Si4GeSn3 (R3m), +1.6% biaxial strain in the (0001) plane / PET-MAD-S 1.6 (machine-learned potential) / V/N: 26.2 Å^3/atom
ordered CdS0.5Se0.5 (P3m1), +1% uniaxial strain along [0001] / Stillinger-Weber (force field) / total energy per atom referenced to zero strain: 0.804 meV per atom / uniaxial stress (tension positive): 0.983 GPa